[HSE12s] Pd8Ag (I4/mmm): theoretical E_gap = 0.00 eV
[hybrid DFT (HSE06)] LiCdSb (P6_3mc, #186): theoretical E_gap = 0.67 eV
[hybrid DFT (HSE06)] CuSn2 (Pnnm, #58): theoretical E_gap = 0.00 eV
[DD-RSH-CAM] RbSrSb (P4/nmm), on the lattice of RbSrAs: theoretical E_gap = 2.48 eV
[hybrid DFT (HSE06)] CsSbCl6 (R-3, #148), +2.4% biaxial strain in the (0001) plane, other dimensions held: theoretical E_gap = 3.32 eV
[PBEsol+DMFT] MgScCo4 (F-43m, #216): theoretical E_gap = 0.00 eV
[DD-RSH-CAM+SOC] SrPb3Se4 (Cmmm, #65): theoretical E_gap = 0.43 eV
[DFT (PBEsol)] ordered Sc0.75In0.25N (Pm-3m, #221), -2% uniaxial strain along [111]: theoretical E_gap = 0.33 eV